DFT results

compound & space group & case & method & remark & calculated smallest direct gap [eV] & experimental value \\
\hline
GaCuS2 & R-3m & - & revTPSS & - & 1.415 & GaCuS2 (chalcopyrite, I-42d): band gap = 2.38 eV (298 K) \\
Y$_{2}$Si$_{2}$S$_{7}$ & C2/m & - & HSE06 & - & 2.976 & - \\
As$_{3}$N$_{5}$ & C2/c & - & PBEsol & - & 1.657 & - \\
Ti$_{3}$PtS$_{8}$ & R-3m & +3% equibiaxial strain in (0001) & GW (G₀W₀@HSE06) & - & 1.348 & - \\
Na$_{2}$TeO$_{4}$ & I4/mmm & - & HSE06 & - & 3.503 & - \\
K2LiAg3V2O8 & P-4 & -1% biaxial strain in the (001) plane & evGW0@PBEsol & - & 3.503 & - \\
AuGaGeSe$_{4}$ & I-4 & - & r2SCAN & - & 1.046 & - \\
Ge2Sb2Se5 & Cm & +1.5% uniaxial strain along [100] & PBEsol & doubtful: the gap is so narrow that the bands may be crossed or inverted & 0.076 & - \\
Rb4KNaLi2Te4 & I-42m & - & TPSSh & - & 2.899 & - \\
CsRbLi$_{2}$SnO$_{4}$ & P-1 & - & HSE06 & - & 4.455 & - \\
Mo$_{2}$VReTe$_{8}$ & Imm2 & -1% equibiaxial strain in (010) & GW (G₀W₀@r²SCAN) & - & 1.146 & - \\
Rb$_{2}$KAg$_{3}$Sb$_{2}$ & R-3m & +2% equibiaxial strain in (10-10) & r2SCAN & - & 1.683 & - \\
Sb$_{6}$TeO$_{12}$ & R-3 & - & DD-RSH-CAM & - & 4.951 & - \\
ScAgV$_{2}$O$_{7}$ & C2 & [100] axis strained uniaxially by -2.4% & MN12-SX & - & 3.609 & - \\
Sn$_{3}$GeO$_{8}$ & Immm & cell parameters taken from V$_{3}$GeO$_{8}$ & HSE06 & - & 4.983 & - \\
Na$_{2}$PtC$_{6}$N$_{6}$ & P-31m & - & HSE06 & - & 7.244 & - \\